Computed values

CsNiBr3 (#221)
functional: r2SCAN+rVV10
E_form: -1.21 eV per atom

LaW2Os2B4 (P-4)
functional: PBE
magnetization M: 0.00 Bohr magnetons per atom